Computed values

1. Ge1 Ir1 Ni1 Ti1 in I-4m2: PET-OMat-S (machine-learned potential) (remark: without LO-TO splitting) maximum zone-center phonon frequency (no LO-TO splitting) 276 cm^-1
2. Ti3Te2 in I4/mmm: HSE06+D3(BJ) (remark: without LO-TO splitting) maximum zone-center phonon frequency (no LO-TO splitting) 320 cm^-1
3. ordered Cd<sub>0.25</sub>Zn<sub>0.75</sub>S in Amm2: DFT (PBEsol) (remark: without LO-TO splitting) maximum zone-center phonon frequency (no LO-TO splitting) 347 cm^-1
4. Al2 As1 In2 P1 Sb2 in Cm, -1.5% uniaxial strain along [100], other dimensions held: DFT (PBEsol) (remark: without LO-TO splitting) maximum zone-center phonon frequency (no LO-TO splitting) 358 cm^-1
5. Au2 Mn1 in I4/mmm: DFT (PBEsol) (remark: without LO-TO splitting) maximum zone-center phonon frequency (no LO-TO splitting) 189 cm^-1
6. Ca1 Se3 in Pc, on the lattice of BaSe3: r2SCAN meta-GGA (remark: doubtful: it relaxed to a cell whose proportions differ from the given one's by over 8%; without LO-TO splitting) maximum zone-center phonon frequency (no LO-TO splitting) 250 cm^-1
7. C2 Cs2 Mg1 O6 in R-3m: DFT (PBEsol) (remark: doubtful: it relaxed to a cell whose proportions differ from the given one's by over 8%; without LO-TO splitting) maximum zone-center phonon frequency (no LO-TO splitting) 1409 cm^-1
8. Ba2 Bi1 O6 Sc1 in R-3, +1% biaxial strain in the (0001) plane: r2SCAN meta-GGA (remark: without LO-TO splitting) maximum zone-center phonon frequency (no LO-TO splitting) 695 cm^-1
9. K2NiF4-type C2S: DFT (PBEsol) (remark: without LO-TO splitting) maximum zone-center phonon frequency (no LO-TO splitting) 739 cm^-1
10. B8 Ca1 Nb2 Sr1 in Immm: r2SCAN meta-GGA (remark: without LO-TO splitting) maximum zone-center phonon frequency (no LO-TO splitting) 778 cm^-1
11. Be2 Mg1 N2 in P-3m1: DFT (PBEsol) (remark: without LO-TO splitting) maximum zone-center phonon frequency (no LO-TO splitting) 795 cm^-1
12. Al2 As2 In1 Sb1 in Pm: DFT (PBEsol) (remark: without LO-TO splitting) maximum zone-center phonon frequency (no LO-TO splitting) 348 cm^-1
13. Al1 Co1 Ir1 Zr1 in F-43m: DFT (PBEsol) (remark: without LO-TO splitting) maximum zone-center phonon frequency (no LO-TO splitting) 287 cm^-1
14. Al2 Ga1 In1 Sb4 in Pmm2: PET-MAD-S 1.6 (machine-learned potential) (remark: without LO-TO splitting) maximum zone-center phonon frequency (no LO-TO splitting) 314 cm^-1
15. epsilon-Cu<sub>3</sub>Sn in Pmmn, +1.6% biaxial strain in the (001) plane: DFT (PBEsol) (remark: without LO-TO splitting) maximum zone-center phonon frequency (no LO-TO splitting) 212 cm^-1
16. K2 O6 Os1 Sr1 in Fm-3m: r²SCAN+D3(BJ) (remark: without LO-TO splitting) maximum zone-center phonon frequency (no LO-TO splitting) 873 cm^-1
17. N2 Nb1 Zr1 in Pmmn: PET-OMAD-S (machine-learned potential) (remark: without LO-TO splitting) maximum zone-center phonon frequency (no LO-TO splitting) 560 cm^-1
18. ordered HgS<sub>0.5</sub>Se<sub>0.5</sub> in I-42d: DFT (PBEsol) (remark: without LO-TO splitting) maximum zone-center phonon frequency (no LO-TO splitting) 263 cm^-1
19. germanium(IV) selenide in I4/mcm, on the lattice of PbSe2: HSE06 hybrid DFT (remark: without LO-TO splitting) maximum zone-center phonon frequency (no LO-TO splitting) 254 cm^-1
20. Ge1 Hf1 O6 Sn1 in P312: SOGGA11 (remark: without LO-TO splitting) maximum zone-center phonon frequency (no LO-TO splitting) 697 cm^-1
21. Ni1 Sr1 in P6<sub>3</sub>/mmc: SevenNet-0 (machine-learned potential) (remark: without LO-TO splitting) maximum zone-center phonon frequency (no LO-TO splitting) 133 cm^-1
22. As1 Na1 O1 Sr2 in P4/mmm: DFT (PBEsol) (remark: doubtful: two programs disagree under PBEsol; without LO-TO splitting) maximum zone-center phonon frequency (no LO-TO splitting) 391 cm^-1
23. ordered PbSe<sub>0.5</sub>Te<sub>0.5</sub> in R-3m, +3% biaxial strain in the (0001) plane: r2SCAN meta-GGA (remark: without LO-TO splitting) maximum zone-center phonon frequency (no LO-TO splitting) 132 cm^-1
24. cadmium orthosilicate in C2/m: r2SCAN meta-GGA (remark: without LO-TO splitting) maximum zone-center phonon frequency (no LO-TO splitting) 790 cm^-1